[PBEsol] TiMoCo₆ (space group P4/mmm, No. 123), P4/mmm order with 67% unlike pairs: density of states within about 0.4 eV of the Fermi level = 1.058 states/eV per atom, energy relative to the Fm-3m order = -5.047 meV/atom
[TM] Ni9Al2Si (space group P4/mmm), at 6 GPa: volume = 10 Å³/atom